Q: What does DFT-r2SCAN give for the (101) Ir2CaSi2 surface in I4/mmm, no. 139 (outermost layer Si, subsurface Ir)?
A: The tensile surface stress averaged over directions is -1.0 N/m.

Task: estimate the DFT-r2SCAN result for the (101) surface of SrRu2P2 in I4/mmm (ending in P over Ru).
Answer: tensile surface stress averaged over directions 1.3 N/m

Q: What does DFT-r2SCAN give for the (100) surface of NbRh in P4/mmm (ending in half a plane of Rh over Nb)?
A: The tensile surface stress averaged over directions is 1.7 N/m.

Task: estimate the DFT-r2SCAN result for the (110) fluorite-type platinum dialuminide surface in Fm-3m, no. 225 (outermost layer half a plane of PtAl2, subsurface PtAl2).
Answer: tensile surface stress averaged over directions -0.5 N/m

Q: What does r2SCAN+rVV10 give for the (130) surface plane of HfS3 (hafnium trisulfide) in Cmcm, no. 63 (outermost layer S, subsurface S (out of HfS), Hf (out of HfS), S and S)?
A: The tensile surface stress averaged over directions is 0.3 N/m.

Task: estimate the DFT-r2SCAN result for the (21-31) La6SbO12 surface in R-3, no. 148 (outermost layer O, subsurface O and 2 O).
Answer: tensile surface stress averaged over directions 1.1 N/m

Q: What does DFT-r2SCAN give for the (010) Pd6Mg5Si surface in Cmmm, no. 65 (outermost layer 2 Mg, subsurface 2 Pd)?
A: The tensile surface stress averaged over directions is 1.3 N/m.

Q: What does DFT-r2SCAN give for the (100) surface of Ta3P in P42/n (ending in TaP over Ta)?
A: The tensile surface stress averaged over directions is 3.0 N/m.

Task: estimate the r2SCAN+rVV10 result for the (010) surface plane of Zn(N3)2 (zinc azide) in P21/c, no. 14 (outermost layer N, subsurface N).
Answer: tensile surface stress averaged over directions 0.2 N/m

Q: What does r2SCAN+rVV10 give for the (001) C20H44Li2N4 surface in P-1, no. 2 (outermost layer H, subsurface H (out of CH2), CH (out of CH2), H (out of CH2), CH, CH (out of CH2) and 2 H)?
A: The tensile surface stress averaged over directions is 0.0 N/m.

Task: estimate the DFT-r2SCAN result for the (001) NiCeGe2 surface in Cmcm, no. 63 (outermost layer NiCeGe2, subsurface NiCeGe2).
Answer: tensile surface stress averaged over directions 2.0 N/m

Q: What does DFT-r2SCAN give for the (102) surface of BaZnAsF in P4/nmm (ending in ZnF over BaAs)?
A: The tensile surface stress averaged over directions is 0.8 N/m.